DFT results

an intermediate of the gas-phase reaction WF6 + Si(NH2)(OSiH3)3 → W(NH2)F5 + SiF(OSiH3)3, singlet, with both the old and the new bonds; second reactant: a molecular model of an amino group on oxide; surface modeled: silicon oxynitride by ωB97X-D3(BJ) => S − S(separated reactants) at 298 K and 1 bar -209.0 J/(mol K), net charge of the first reactant fragment from Hirshfeld population analysis -0.01 e
gas-phase adduct of Al(CH$_{3}$)$_{3}$ with CH$_{3}$SH preceding protonolysis to Al(CH$_{3}$S)(CH$_{3}$)$_{2}$ and CH$_{4}$, singlet spin state by ωB97X-D3(BJ) => S − S(separated reactants) at 298 K and 1 bar -149.4 J/(mol K), net charge of the first reactant fragment from Hirshfeld population analysis -0.30 e
reactant complex (RC) for the ligand-exchange reaction WOF$_{4}$ + Al(CH$_{3}$)$_{2}$Cl → WOClF$_{3}$ + Al(CH$_{3}$)$_{2}$F in the gas phase, singlet spin state by ωB97X-D3(BJ) (ωB97X-V for some structures) => S − S(separated reactants) at 298 K and 1 bar -179.3 J/(mol K)
reactant complex (RC) for the ligand-exchange reaction TiH$_{3}$Br + BH$_{3}$ → TiH$_{4}$ + BH$_{2}$Br in the gas phase, singlet spin state by ωB97X-D3(BJ) => S − S(separated reactants) at 298 K and 1 bar -144.7 J/(mol K), Ti–B distance for the extra bond between the two reactants 2.10 angstrom, Ti-B Mayer bond order (extra bond between the reactants) 0.64, Ti–H distance for the extra bond between the two reactants 1.93 angstrom, Ti-H Mayer bond order (extra bond between the reactants) 0.29, H–B distance for the extra bond between the two reactants 1.27 angstrom
product-side complex on the gas-phase ligand-exchange pathway from NiCl$_{2}$ + Al(C$_{2}$H$_{5}$)$_{3}$ to Ni(C$_{2}$H$_{5}$)Cl + Al(C$_{2}$H$_{5}$)$_{2}$Cl, spin multiplicity 3 by ωB97X-D3(BJ) => S − S(separated reactants) at 298 K and 1 bar -151.8 J/(mol K), Cl–Al distance for the extra bond between the two reactants 2.30 angstrom, Cl-Al Mayer bond order (extra bond between the reactants) 0.60, net charge of the first reactant fragment from Hirshfeld population analysis 0.06 e, total spin population on the atoms of the first reactant 1.72
reactant-side complex (gas-phase oxidative addition, Ru(PF$_{3}$)$_{4}$ + HCl → RuHCl(PF$_{3}$)$_{4}$), singlet spin state by ωB97X-D3(BJ) => S − S(separated reactants) at 298 K and 1 bar -133.9 J/(mol K), net charge of the first reactant fragment from Hirshfeld population analysis -0.20 e
the product complex of the gas-phase ligand exchange PtF6 + TiCl4 → PtClF5 + TiCl3F, triplet by ωB97X-D3(BJ) => S − S(separated reactants) at 298 K and 1 bar -142.0 J/(mol K), F–Ti distance for the extra bond between the two reactants 2.10 angstrom, F–Cl distance for the extra bond between the two reactants 4.07 angstrom, F-Cl Mayer bond order (extra bond between the reactants) 0.17, net charge of the first reactant fragment from Hirshfeld population analysis -0.28 e, total spin population on the atoms of the first reactant 0.80
gas-phase adduct of MoO$_{2}$Br$_{2}$ with CH$_{3}$SH preceding protonolysis to MoO$_{2}$(CH$_{3}$S)Br and HBr, singlet spin state by ωB97X-D3(BJ) => S − S(separated reactants) at 298 K and 1 bar -161.3 J/(mol K), net charge of the first reactant fragment from Hirshfeld population analysis -0.29 e